Computed values

r2SCAN gives Ca12RuV7O32 (P1) a shear modulus of 33 GPa and a Young's modulus of 89 GPa.
a fit to the RPA's screening (on r²SCAN's bands) gives BaGa2GeS6 (P1) an inverse range of the screening of 1.25 Å⁻¹.
r2SCAN gives chalcopyrite MgSiAs2(110) (remark: on (110), next to As and Mg) a barrier to splitting adsorbed H2 in r2SCAN of 0.87 eV, a barrier to splitting gaseous H2 in r2SCAN of 0.754 eV, an energy of H2's fragments side by side in r2SCAN of 0.76 eV and a transition-state energy for splitting H2 in r2SCAN of 0.75 eV.
r2SCAN predicts that Ni3Si4 (C2/m) has a mean surface energy of the equilibrium shape of 1.65 J/m², a share of the equilibrium shape on its main form of face of 17 %, a flatness of the equilibrium shape of 1, an elongation of the equilibrium shape of 1.05, a sphericity of the equilibrium shape of 0.96 and a formation energy of a 5 nm particle of -0.201 eV per atom.
r²SCAN+rVV10 predicts that CaMgSb (P4/nmm) has a mean surface energy of the equilibrium shape of 0.46 J/m², a share of the equilibrium shape on its main form of face of 68 %, a flatness of the equilibrium shape of 1, an elongation of the equilibrium shape of 1.03, a sphericity of the equilibrium shape of 0.91 and a formation energy of a 5 nm particle of -0.618 eV per atom.
HSEsol predicts that SrLa2Ta2N6 (I4/mmm) has a calculated least direct gap of 0.83 eV, a density of 8.17 g/cm³ and an energy above competing phases of -4 meV/atom.
RPBE predicts that CsCl-type HfCo(110) (slab: large) has an adsorption energy of C by RPBE of 0.90 eV, an adsorption energy of O by RPBE of -2.34 eV and an adsorption energy of C less that of O by RPBE of 3.237 eV.
r2SCAN gives LaSi2P6 (Cmc2_1) a density of 3.34 g/cm³, an energy above competing phases of -23 meV/atom and a cohesive energy of 4.30 eV/atom.
r2SCAN gives NiZn4 (I4/m) a bulk modulus of 124 GPa.
r²SCAN+D4 gives SiS (Pnma) a net moment of 0.00 μB/atom.
r2SCAN gives In3SeS3(100) (I-43m) an adsorption energy of whole H2O in r2SCAN of -0.49 eV.
HSE06 with spin-orbit coupling predicts that KBi2CuS4 (Cmc21) has a band gap by HSE06 with spin-orbit coupling of 0.77 eV.
r2SCAN gives Ho3Cu7Si4(201) (C2/m) a work function of 3.59 eV.
r2SCAN predicts that SrHf2N3(10-13) (P-3m1) has a surface energy of 1.24 J/m2.
PBEsol gives Cd7Ga (P-6m2) a calculated band gap of 0.00 eV.
r2SCAN gives ZrSnO4 (P2/c) a volume of 12.2 Å³/atom.
r2SCAN predicts that Ac5Ir2O12(11-2) (C2/m) has a surface energy of 0.77 J/m2.
r2SCAN gives ZrPd7As2 (I4/mmm) an energy of formation of -0.56 eV/atom.
PBEsol predicts that the (100) surface of Mg3RhSn (Cmcm) has a surface energy of 1.03 J/m2.
r²SCAN+rVV10 predicts that Mg2Pd3Au (Cmmm) has a density of 10.02 g/cm³, an energy above competing phases of -1 meV/atom, a cohesive energy of 4.06 eV/atom and a states at Fermi level of 0.25 per eV per atom.
r²SCAN+D4 predicts that orthorhombic GeS (Pnma) has an exfoliation energy of 26.9 meV/Å² and an exfoliation energy without the dispersion term of 12.67 meV/Å².
HSE06 gives Ag2CdSiO4 (I-4) a calculated least direct gap of 2.14 eV, a calculated band gap with spin-orbit coupling of 1.55 eV, a density of 6.07 g/cm³ and an energy above competing phases of 34 meV/atom.
r²SCAN+rVV10 predicts that LiSc3O4 (Pm-3m) has a net moment of 0.00 μB/atom.
the study of adsorption in HSE06+D4 (starting from r²SCAN's structures) predicts that Li3Ir2Al3(0001) (R3m) has an adsorption energy of H by HSE06+D4 of -0.76 eV, an adsorption energy of S by HSE06+D4 of -1.96 eV and an adsorption energy of H less that of S by HSE06+D4 of 1.20 eV.